DFT results

compound & symmetry & theory & conduction-band density-of-states effective mass [m₀] & effective density of states in the conduction band at 300 K [cm^-3] & E_CB2 − E_CB1 [eV] & mh [m₀] & hole density-of-states effective mass [m₀] & Nv at 300 K [cm^-3] \\
\hline
Ba10N5ClF4 & R-3m & r²SCAN & 1.4 & 4.3e+19 & 0.07 & 5.2 & 7.6 & 5.2e+20 \\